loss of one H atom from adsorbed N₂H₄ to the Mo(321) surface, leaving NH₂NH* and H*, at a CO precoverage of 9.0 per nm², 1.11 nm² cell by rev-vdW-DF2 (remark: this method missed its lab check on clean surfaces' barriers; the layer rearranges into a lower form than its reference; the layer has a lower arrangement that the search missed; counts from the reactant's rearranged layer; the search may have missed a lower arrangement of the layer) => activation energy from the adsorbed reactant 1.21 eV
the reaction Rh(hfac)(CO)2* → Rh(hfac)(CO)* + CO* on Rh(211) precovered with 10.1 H per nm², 1.78 nm² cell, hfac: hexafluoroacetylacetonate by r2SCAN+rVV10//rev-vdW-DF2 (remark: the same calculation in rev-vdW-DF2 missed its lab check on clean surfaces' barriers; the slab's lower magnetic state isn't used) => activation energy from the adsorbed reactant 0.04 eV, apparent activation barrier, referenced to the gas-phase reactant -3.83 eV
reaction Ir(EtCp)(cod)* → Ir(cyclo[CCH2CH2CHCHCH2CH2CH])(EtCp)* + H* on Ir(211) precovered with 7.7 O per nm², 1.82 nm² cell, cod: 1,5-cyclooctadiene by r2SCAN+rVV10//rev-vdW-DF2 (remark: the same calculation in rev-vdW-DF2 missed its lab check on clean surfaces' barriers; the barrier may be too high, as the path starts above the reactants' lowest state) => activation energy from the adsorbed reactant 1.89 eV
reaction Si₃H₈* → SiH₃SiHSiH₃* + H* on Si-terminated CoSi₂(111) precovered with 3.4 acac per nm², 1.49 nm² cell, acac: acetylacetonate by rev-vdW-DF2 (remark: this method missed its lab check on clean surfaces' barriers; the layer has a lower arrangement that the search missed; the barrier may be too high, as the path starts above the reactants' lowest state; the surface itself rearranges; the layer rearranges into a higher form than its reference, and a lower one may exist; the barrier may be too low, as DFT didn't follow the whole path) => activation energy from the adsorbed reactant 0.93 eV, apparent activation barrier, referenced to the gas-phase reactant 0.58 eV
dissociation of adsorbed SiBr₂Cl into adsorbed SiBrCl and Br on Mo/Si-terminated tetragonal MoSi₂(110) by rev-vdW-DF2 (remark: this method missed its lab check) => activation energy from the adsorbed reactant 0.25 eV
splitting of surface-bound CH₂CHNH₂ into surface-bound CHCHNH₂ and one hydrogen adatom on the nickel/silicon-terminated (010) face of NiSi (b the shortest axis, c the longest) by r2SCAN+rVV10//rev-vdW-DF2 (remark: the same calculation in rev-vdW-DF2 missed its lab check) => activation energy from the adsorbed reactant 1.73 eV, apparent activation barrier, referenced to the gas-phase reactant -1.10 eV
SiH₃CH₃* ⟶ SiH₂CH₃* + H* on a 7.6 nm⁻² F-precovered, Si-terminated PtSi(011) surface (b < a < c), 1.58 nm² cell by RPBE//rev-vdW-DF2 (remark: the surface itself rearranges; the layer rearranges into a lower form than its reference; it may split as it lands; the layer has a lower arrangement that the search missed; the saddle has no imaginary mode on a rigid slab; counts from the reactant's rearranged layer; the top may be too high, as its layer is in a higher form than the reactant's; may include a further rebuilding of the surface; the reactant is unbound in this method, so this means little) => activation energy from the adsorbed reactant 0.76 eV
reaction Cu(hfac)(vtms)* → Cu(vtms)* + hfac* on Al-terminated θ-CuAl2(001) precovered with 13.7 H per nm², 1.83 nm² cell, hfac: hexafluoroacetylacetonate, vtms: vinyltrimethylsilane, SiC5H12 by r2SCAN+rVV10//rev-vdW-DF2 (remark: the same calculation in rev-vdW-DF2 missed its lab check on clean surfaces' barriers; the surface itself rearranges; the layer rearranges into a higher form than its reference, and a lower one may exist; it may split as it lands; may include a further rebuilding of the surface) => activation energy from the adsorbed reactant 0.09 eV
the reaction Ni(CH2CHCH2)(Cp)* → Ni(CH2CCH2)(Cp)* + H* on Ni-terminated δ-Ni2Si(100) (axes b < a < c) precovered with 2.9 N(CH3)2 per nm², 1.05 nm² cell by rev-vdW-DF2 (remark: this method missed its lab check on clean surfaces' barriers; the layer rearranges into a higher form than its reference, and a lower one may exist; an adsorbate's ring lies on the surface, and has nearly left its metal) => activation energy from the adsorbed reactant 1.10 eV
reaction Ru(CH3)Cp(CO)2* → Ru(cyclo[CCHCHCHCH])(CH3)(CO)2* + H* on Ru(0001) precovered with 7.5 CO per nm², 1.59 nm² cell by optB88-vdW//rev-vdW-DF2 (remark: the same calculation in rev-vdW-DF2 missed its lab check on clean surfaces' barriers) => activation energy from the adsorbed reactant 0.78 eV, apparent activation barrier, referenced to the gas-phase reactant -1.44 eV, ETS(covered) − ETS(clean), both relative to the gas phase 0.89 eV
the reaction Al(C2H5)2F* → Al(C2H5)F* + C2H5* on Al-terminated Ni2Al3(10-11) by r2SCAN+rVV10//rev-vdW-DF2 (remark: the same calculation in rev-vdW-DF2 missed its lab check) => activation energy from the adsorbed reactant 0.23 eV, apparent activation barrier, referenced to the gas-phase reactant -1.81 eV
reaction Ni(tmeda)Cl2* → Ni(CH3N(CH3)CH2CHN(CH3)CH3)Cl2* + H* on Al/Ni-terminated NiAl(110) precovered with 3.0 CH3CH(CH2)CH3 per nm², 1.64 nm² cell, tmeda: tetramethylethylenediamine by r2SCAN+rVV10//rev-vdW-DF2 (remark: the same calculation in rev-vdW-DF2 missed its lab check on clean surfaces' barriers; the layer rearranges into a higher form than its reference, and a lower one may exist; may be bound too weakly, as this method favours another spin) => activation energy from the adsorbed reactant 2.58 eV, apparent activation barrier, referenced to the gas-phase reactant 1.71 eV, ETS(covered) − ETS(clean), both relative to the gas phase 0.89 eV
reaction Al(iPr-amd)I2* → AlI2* + iPr-amd* on Al/Cu-terminated η2-CuAl(001) (axes b < c < a), iPr-amd: N,N'-diisopropylacetamidinate by optB88-vdW//rev-vdW-DF2 (remark: the same calculation in rev-vdW-DF2 missed its lab check) => activation energy from the adsorbed reactant 0.40 eV, apparent activation barrier, referenced to the gas-phase reactant -1.76 eV
surface reaction Si₃H₈(a) → SiH₃SiH₂(a) + SiH₃(a) on Si-terminated Mo₃Si(110) with Cl preadsorbed at 8.9 atoms nm⁻², 1.35 nm² cell by optB88-vdW//rev-vdW-DF2 (remark: the same calculation in rev-vdW-DF2 missed its lab check on clean surfaces' barriers; the layer rearranges into a higher form than its reference, and a lower one may exist; DFT didn't follow the whole path) => activation energy from the adsorbed reactant 2.69 eV, activation barrier for the back reaction starting from separately adsorbed products 0.97 eV, apparent activation barrier, referenced to the gas-phase reactant 2.20 eV
the reaction SiHF3* → SiF3* + H* on Si-terminated ZrSi2(021) (axes c < a < b) by RPBE//rev-vdW-DF2 => activation energy from the adsorbed reactant 0.53 eV, apparent activation barrier, referenced to the gas-phase reactant 0.60 eV
hydrogen transfer to the surface (Si₃H₈* → SiH₃SiHSiH₃* + H*) on Si-terminated C54-TiSi₂(111) with an initial F adatom density of 15.4 nm⁻², 1.36 nm² cell by optB88-vdW//rev-vdW-DF2 (remark: the same calculation in rev-vdW-DF2 missed its lab check on clean surfaces' barriers; the surface itself rearranges; the layer rearranges into a lower form than its reference; an adsorbed state may be short-lived; it may split as it lands; the layer has a lower arrangement that the search missed; counts from the reactant's rearranged layer; the top may be too high, as its layer is in a higher form than the reactant's; may include a further rebuilding of the surface) => activation energy from the adsorbed reactant 2.29 eV
the reaction CH2CHCH2* → CH2CHCH* + H* on Pt(111) by optB88-vdW//rev-vdW-DF2 (remark: the same calculation in rev-vdW-DF2 missed its lab check) => activation energy from the adsorbed reactant 0.98 eV
surface dissociation step SiHCl₃* + * → SiCl₃* + H* on Si/Ti-terminated Ti₅Si₃(0001) by RPBE//rev-vdW-DF2 (remark: the program warned about an electronic state; it probably has a faster way to split) => activation energy from the adsorbed reactant 0.35 eV, apparent activation barrier, referenced to the gas-phase reactant -1.06 eV
cleavage of SiH₄* into SiH₃* + H* on a NiSi₂(111) slab terminated by Si and pre-covered by 5.2 CH₂CHCH₂ per nm², 1.15 nm² cell by r2SCAN+rVV10//rev-vdW-DF2 (remark: the same calculation in rev-vdW-DF2 missed its lab check on clean surfaces' barriers; the surface itself rearranges; the layer has a lower arrangement that the search missed; the search may have missed a lower arrangement of the layer) => activation energy from the adsorbed reactant 1.38 eV, activation barrier for the back reaction starting from separately adsorbed products 2.24 eV
the reaction CH2NH* → CH2N* + H* on Al/Ru-terminated RuAl(110) by r2SCAN+rVV10//rev-vdW-DF2 (remark: the same calculation in rev-vdW-DF2 missed its lab check; the slab's lower magnetic state isn't used) => activation energy from the adsorbed reactant 0.71 eV, apparent activation barrier, referenced to the gas-phase reactant -1.48 eV
the reaction AlH3(N(CH3)3)* → AlH3* + N(CH3)3* on Al-terminated D023-ZrAl3(110) by optB88-vdW//rev-vdW-DF2 (remark: the same calculation in rev-vdW-DF2 missed its lab check) => activation energy from the adsorbed reactant 0.71 eV, apparent activation barrier, referenced to the gas-phase reactant -0.95 eV
TaBr₅* dissociation into TaBr₄* and Br* on Si-terminated TaSi₂(101̄2) with 6.5 preadsorbed I atoms per nm², 1.53 nm² cell by optB88-vdW//rev-vdW-DF2 (remark: the same calculation in rev-vdW-DF2 missed its lab check on clean surfaces' barriers; the surface itself rearranges; an adsorbed state may be short-lived; the layer rearranges into a higher form than its reference, and a lower one may exist; the search may have missed a lower arrangement of the layer; only an estimate, as no saddle converged) => activation energy from the adsorbed reactant 1.62 eV
surface reaction SiH₂I₂(a) → SiHI₂(a) + H(a) on the Si termination of NbSi₂(101̄2) in the presence of 13.7 preadsorbed Si atoms per nm², 1.53 nm² cell by rev-vdW-DF2 (remark: this method missed its lab check on clean surfaces' barriers; the layer has a lower arrangement that the search missed) => activation energy from the adsorbed reactant 0.51 eV, activation barrier for the back reaction starting from separately adsorbed products 1.44 eV, apparent activation barrier, referenced to the gas-phase reactant -0.15 eV
SiFCH₃* → CH₃* + SiF* on HfSi(210) (Si-term., b < c < a) by r2SCAN+rVV10//rev-vdW-DF2 (remark: the same calculation in rev-vdW-DF2 missed its lab check) => activation energy from the adsorbed reactant 1.45 eV